Simulation summary

compound  case  method  remark  result
dissociation of adsorbed AlHF2 into adsorbed AlHF and F on the Al/Ni-terminated NiAl(110) surface  -  harmonic transition-state theory on r²SCAN+rVV10//rev-vdW-DF2  the same calculation in rev-vdW-DF2 missed its lab check on barriers  log10 of the forward rate constant in s⁻¹ (200 °C) 2.3; log10 of the forward rate constant in s⁻¹ (300 °C) 4.3; log10 of the forward rate constant in s⁻¹ (400 °C) 5.6; log10 of the backward rate constant in s⁻¹ (300 °C, per site at unit coverages) 11.8; log10 of the reaction probability per collision from the gas (300 °C) 0.0
transfer of one O atom from adsorbed cyclo[CH(O)CHCHCHCHCH] to the Ru(10-15) surface to leave adsorbed C6H6  -  harmonic transition-state theory on rev-vdW-DF2  this method missed its lab check on barriers  log10 of the forward rate constant in s⁻¹ (200 °C) 7.7; log10 of the forward rate constant in s⁻¹ (300 °C) 8.7; log10 of the forward rate constant in s⁻¹ (400 °C) 9.4; log10 of the backward rate constant in s⁻¹ (300 °C, per site at unit coverages) -4.4
elementary step N2* → 2N* on the Mo(110) surface  -  harmonic transition-state theory on r²SCAN+rVV10//rev-vdW-DF2  the same calculation in rev-vdW-DF2 missed its lab check on barriers  log10 of the forward rate constant in s⁻¹ (200 °C) 6.5; log10 of the forward rate constant in s⁻¹ (300 °C) 7.8; log10 of the forward rate constant in s⁻¹ (400 °C) 8.7; log10 of the backward rate constant in s⁻¹ (300 °C, per site at unit coverages) -10.7; log10 of the reaction probability per collision from the gas (300 °C) 0.0
loss of one H atom from adsorbed CH3NCH to the Rh(111) surface, leaving CH3NC* and H*  -  harmonic transition-state theory on rev-vdW-DF2  this method missed its lab check on barriers  log10 of the forward rate constant in s⁻¹ (200 °C) 6.7; log10 of the forward rate constant in s⁻¹ (300 °C) 7.9; log10 of the forward rate constant in s⁻¹ (400 °C) 8.8; log10 of the backward rate constant in s⁻¹ (300 °C, per site at unit coverages) 5.2
the reaction Cu(CH3C(O)CHC(CH2)O)(acac)* → Cu(acac)* + CH3C(O)CHC(CH2)O* on Cu(111)  acac: acetylacetonate  harmonic transition-state theory on RPBE//rev-vdW-DF2  -  log10 of the forward rate constant in s⁻¹ (200 °C) 6.7; log10 of the forward rate constant in s⁻¹ (300 °C) 7.7; log10 of the forward rate constant in s⁻¹ (400 °C) 8.3; log10 of the backward rate constant in s⁻¹ (300 °C, per site at unit coverages) 6.3
decomposition of adsorbed SiCl2CH3 to adsorbed SiClCH3 and adsorbed Cl on the silicon-terminated (10-11) face of hexagonal MoSi2  -  harmonic transition-state theory on rev-vdW-DF2  this method missed its lab check on barriers  log10 of the forward rate constant in s⁻¹ (200 °C) 10.6; log10 of the forward rate constant in s⁻¹ (300 °C) 10.9; log10 of the forward rate constant in s⁻¹ (400 °C) 11.1; log10 of the backward rate constant in s⁻¹ (300 °C, per site at unit coverages) 4.9
the reaction RuCl2(CO)3* → RuCl(CO)3* + Cl* on Ru/Si-terminated CsCl-type RuSi(110)  -  harmonic transition-state theory on rev-vdW-DF2  this method missed its lab check on barriers  log10 of the forward rate constant in s⁻¹ (200 °C) 10.1; log10 of the forward rate constant in s⁻¹ (300 °C) 10.6; log10 of the forward rate constant in s⁻¹ (400 °C) 11.0; log10 of the backward rate constant in s⁻¹ (300 °C, per site at unit coverages) 8.9; log10 of the reaction probability per collision from the gas (300 °C) 0.0
conversion of adsorbed CH2CH and adsorbed oxygen into adsorbed C2H2 and adsorbed OH on Ir(211)  -  harmonic transition-state theory on optB88-vdW//rev-vdW-DF2  the same calculation in rev-vdW-DF2 missed its lab check on barriers  log10 of the forward rate constant in s⁻¹ (200 °C, per site at unit coverages) -7.0; log10 of the forward rate constant in s⁻¹ (300 °C, per site at unit coverages) -3.6; log10 of the forward rate constant in s⁻¹ (400 °C, per site at unit coverages) -1.2; log10 of the backward rate constant in s⁻¹ (300 °C, per site at unit coverages) -3.4
breakdown of Al(CH3)Cl already adsorbed on tungsten (110) into AlCl* and CH3*  -  harmonic transition-state theory on r²SCAN+rVV10//rev-vdW-DF2  the same calculation in rev-vdW-DF2 missed its lab check on barriers; a bond is so stretched that an adsorbate may be little more than its pieces; the barrier may be far too high, as the path may not begin at the reactant's lowest pose  log10 of the forward rate constant in s⁻¹ (200 °C) 5.5; log10 of the forward rate constant in s⁻¹ (300 °C) 6.7; log10 of the forward rate constant in s⁻¹ (400 °C) 7.5
dissociation of CH3CH2C* into CH3CHC* and H* on N-terminated ε-TaN(10-11)  -  harmonic transition-state theory on r²SCAN+rVV10//rev-vdW-DF2  the same calculation in rev-vdW-DF2 missed its lab check on barriers; the barrier may be too low, as DFT didn't follow the whole path  log10 of the forward rate constant in s⁻¹ (200 °C) 7.7; log10 of the forward rate constant in s⁻¹ (300 °C) 8.6; log10 of the forward rate constant in s⁻¹ (400 °C) 9.3; log10 of the backward rate constant in s⁻¹ (300 °C, per site at unit coverages) 4.1
reaction Ru(cyclo[C(CHCH3)CHCHCHCH])(EtCp)* → Ru(EtCp)* + cyclo[C(CHCH3)CHCHCHCH]* on Al-terminated RuAl(100)  -  harmonic transition-state theory on RPBE//rev-vdW-DF2  a bond is so stretched that an adsorbate may be little more than its pieces  log10 of the forward rate constant in s⁻¹ (200 °C) 12.4; log10 of the forward rate constant in s⁻¹ (300 °C) 12.4; log10 of the forward rate constant in s⁻¹ (400 °C) 12.5
CH2C* → CH2* + C* on Al-terminated θ-CuAl2(001)  -  harmonic transition-state theory on RPBE//rev-vdW-DF2  -  log10 of the forward rate constant in s⁻¹ (200 °C) -5.1; log10 of the forward rate constant in s⁻¹ (300 °C) -2.0; log10 of the forward rate constant in s⁻¹ (400 °C) 0.3; log10 of the backward rate constant in s⁻¹ (300 °C, per site at unit coverages) -3.7
Ta(CH3C(CH2)CH3)Br4* → TaBr4* + CH3C(CH2)CH3* on the Al-terminated Al3Ta(110) surface  -  harmonic transition-state theory on RPBE//rev-vdW-DF2  -  log10 of the forward rate constant in s⁻¹ (200 °C) 10.8; log10 of the forward rate constant in s⁻¹ (300 °C) 11.2; log10 of the forward rate constant in s⁻¹ (400 °C) 11.5; log10 of the backward rate constant in s⁻¹ (300 °C, per site at unit coverages) -1.9
surface step H2* + F* → HF* + H* over N/Ti-terminated TiN(100)  -  harmonic transition-state theory on rev-vdW-DF2  this method missed its lab check on barriers; freeing the products takes more than this barrier; DFT didn't follow the whole path; a reactant or product has no intact minimum  log10 of the forward rate constant in s⁻¹ (200 °C, per site at unit coverages) -2.9; log10 of the forward rate constant in s⁻¹ (300 °C, per site at unit coverages) -0.3; log10 of the forward rate constant in s⁻¹ (400 °C, per site at unit coverages) 1.5
SiH3I* → SiH2I* + H* on the Si-terminated TaSi2(10-12) surface  -  harmonic transition-state theory on optB88-vdW//rev-vdW-DF2  the same calculation in rev-vdW-DF2 missed its lab check on barriers; it probably has a faster way to split; the saddle is mainly another motion than the bond's breaking  log10 of the forward rate constant in s⁻¹ (200 °C) 11.6; log10 of the forward rate constant in s⁻¹ (300 °C) 11.6; log10 of the forward rate constant in s⁻¹ (400 °C) 11.7; log10 of the backward rate constant in s⁻¹ (300 °C, per site at unit coverages) 4.4; log10 of the reaction probability per collision from the gas (300 °C) -0.5
the reaction C2H5* → CH3* + CH2* on Si-terminated NiSi2(111)  -  harmonic transition-state theory on RPBE//rev-vdW-DF2  -  log10 of the forward rate constant in s⁻¹ (200 °C) -15.4; log10 of the forward rate constant in s⁻¹ (300 °C) -10.4; log10 of the forward rate constant in s⁻¹ (400 °C) -6.9; log10 of the backward rate constant in s⁻¹ (300 °C, per site at unit coverages) -6.2
*SiHN(C(CH3)(NCH3))(CH3) → *Me-amd + *SiH on CoSi(100) (Co/Si-term.)  Me-amd: N,N'-dimethylacetamidinate  harmonic transition-state theory on RPBE//rev-vdW-DF2  -  log10 of the forward rate constant in s⁻¹ (200 °C) 12.6; log10 of the forward rate constant in s⁻¹ (300 °C) 12.6; log10 of the forward rate constant in s⁻¹ (400 °C) 12.7; log10 of the backward rate constant in s⁻¹ (300 °C, per site at unit coverages) 7.8
the reaction SiF3N(CH3)2* → SiF2N(CH3)2* + F* on Ni-terminated δ-Ni2Si(100) (axes b < a < c)  -  harmonic transition-state theory on optB88-vdW//rev-vdW-DF2  the same calculation in rev-vdW-DF2 missed its lab check on barriers  log10 of the forward rate constant in s⁻¹ (200 °C) 1.3; log10 of the forward rate constant in s⁻¹ (300 °C) 3.1; log10 of the forward rate constant in s⁻¹ (400 °C) 4.5; log10 of the backward rate constant in s⁻¹ (300 °C, per site at unit coverages) 2.0; log10 of the reaction probability per collision from the gas (300 °C) -5.2
the reaction CH2CCHCCH* → CH2CCHC* + CH* on Ni/Si-terminated NiSi(010) (axes b < a < c)  -  harmonic transition-state theory on r²SCAN+rVV10//rev-vdW-DF2  the same calculation in rev-vdW-DF2 missed its lab check on barriers  log10 of the forward rate constant in s⁻¹ (200 °C) -3.9; log10 of the forward rate constant in s⁻¹ (300 °C) -0.8; log10 of the forward rate constant in s⁻¹ (400 °C) 1.3; log10 of the backward rate constant in s⁻¹ (300 °C, per site at unit coverages) -0.7; log10 of the reaction probability per collision from the gas (300 °C) 0.0
the reaction Sc(acac)* → Sc* + acac* on Al/Sc-terminated Al3Sc(111)  acac: acetylacetonate  harmonic transition-state theory on r²SCAN+rVV10//rev-vdW-DF2  the same calculation in rev-vdW-DF2 missed its lab check on barriers; an earlier saddle may be higher  log10 of the forward rate constant in s⁻¹ (200 °C) -8.4; log10 of the forward rate constant in s⁻¹ (300 °C) -4.8; log10 of the forward rate constant in s⁻¹ (400 °C) -2.2; log10 of the backward rate constant in s⁻¹ (300 °C, per site at unit coverages) 8.0
conversion of adsorbed TiCl4 and adsorbed SiH3 into adsorbed TiCl3 and adsorbed SiH3Cl on Si-terminated C54-TiSi2(111)  -  harmonic transition-state theory on RPBE//rev-vdW-DF2  further bonds break past the saddle  log10 of the forward rate constant in s⁻¹ (200 °C, per site at unit coverages) 8.9; log10 of the forward rate constant in s⁻¹ (300 °C, per site at unit coverages) 9.4; log10 of the forward rate constant in s⁻¹ (400 °C, per site at unit coverages) 9.8